CrRh2Co (I4/mmm) / r²SCAN / electronic DOS in a window of about ±0.4 eV centered on the Fermi energy 1.140 states/eV per atom / spin polarization P close to the Fermi level -1.94 % / largest atomic spin magnetic moment 2.669 μB
Ta3Nb5As3P5 (No. 8), neutral Nb vacancy (next to 4 As and 2 P), 32-site supercell / HSE06 / electronic DOS in a window of about ±0.4 eV centered on the Fermi energy 0.305 states/eV per atom
Ti2NbSb (P4/mmm), (110) surface, 7.3 Å film / HSE06 / WF 4.23 eV
MnGeO3 (C2/c), (001) surface, 10.3 Å film / MACE-MPA-0 (machine-learned potential) (remark: not the ground state) / specific surface energy 0.92 J m-2
MgCu2GeSe4 (I-42m), (100) surface, 8.6 Å film / HSE06 / valence band maximum below the vacuum level 6.02 eV
SrMg6Sn2 (No. 123), neutral Sr vacancy, 36-site supercell / PBEsol / electronic DOS in a window of about ±0.4 eV centered on the Fermi energy 0.363 states/eV per atom
OsGe (No. 198) / PBEsol / calculated band gap 0.35 eV
(100)-oriented Zn6S5Te surface (No. 5), 5.8 Å thick film / r²SCAN / valence band maximum below the vacuum level 5.79 eV
IrCo3Te8 (C2/m) / rVV10 / lowest zone-centre optic mode frequency (negative when imaginary) 54.24 cm^-1
(10-10)-oriented MgCdZnSe3 surface (No. 186), 3.6 Å thick film / HISS (remark: doubtful: it includes the strain energy of another functional's geometry) / specific surface energy 0.30 J m-2
(110)-oriented Sr2Ru3O8 surface (No. 12), 10.8 Å thick film / HISS / total magnetic moment per atom 0.31 μ_B/atom
Co5Pt7 (No. 8), Ir-for-Co substitution (site 4 of 5), 1 of 15 replaced / PET-OMat-S (machine-learned potential) / substitution energy E_sub 0.31 eV
Cs2PtF4BrCl (No. 107) / LDA (remark: doubtful: it includes the strain energy of another functional's geometry) / ΔH_mix relative to Cs2PtF4Cl2 (I4/mmm) and Cs2PtF4Br2 (I4/mmm) 1.240 meV per atom
(100)-oriented Pt8Ag surface (No. 139), 20.2 Å thick film / PET-OMAD-S (machine-learned potential) / specific surface energy 1.86 J m-2
(111)-oriented L12 YPd3 surface, 9.4 Å thick film / LDA / WF 4.43 eV
ScZrTiAl (No. 129), neutral Zr-on-Al antisite, 32-site supercell / HSE06 / electronic DOS in a window of about ±0.4 eV centered on the Fermi energy 0.774 states/eV per atom